DFT results

PBEsol predicts that Zr2GeSiO8 (space group P-4m2, No. 115) (remark: doubtful) has a hole mass (harmonic mean over directions) of 2.829 m_e.
PBE predicts that lanthanum scandium aluminum oxide (LaScAl2O6) (space group R32, No. 155) has a hole mass (harmonic mean over directions) of 1.008 m_e.
PBE+rVV10L gives Cd2HfGeO6 (space group R3, No. 146) a hole mass (harmonic mean over directions) of 2.240 m_e.
PBE gives CsBiZr2O6 (space group P4/mmm) (remark: doubtful) a hole mass (harmonic mean over directions) of 1.950 m_e.
r2SCAN predicts that indium gallium aluminum nitride (InGa3Al2N6) (space group Cm, No. 8) (under biaxial strain of +2% in the (001) plane) (remark: doubtful) has a hole mass (harmonic mean over directions) of 0.643 m_e.
PBEsol predicts that lanthanum aluminum phosphide (LaAlP2) (space group P3m1, No. 156) has a hole mass (harmonic mean over directions) of 0.471 m_e.
PBE predicts that GeTi3O8 (space group C2/m) has a hole mass (harmonic mean over directions) of 2.309 m_e.
WC gives InScO3 (space group P3m1) (remark: doubtful) a hole mass (harmonic mean over directions) of 1.299 m_e.
PBEsol gives Al6P5As (space group P3m1, No. 156) a hole mass (harmonic mean over directions) of 0.381 m_e, a shear modulus (Hill average) of 44.49 GPa, a Young's modulus (Hill average) of 113.5 GPa, an elastic constant C11 of 152.5 GPa and an elastic constant C12 of 55.15 GPa.
PBE predicts that ZrGeSi2O8 (space group Pm, No. 6) has a hole mass (harmonic mean over directions) of 1.750 m_e.
optB86b-vdW gives scandium lead niobium oxide (ScPb2NbO6) (space group P4/mmm, No. 123) (remark: doubtful) a hole mass (harmonic mean over directions) of 0.467 m_e.
TASK predicts that lithium hafnium oxide (Li8HfO6) (space group R-3, No. 148) has a hole mass (harmonic mean over directions) of 1.501 m_e.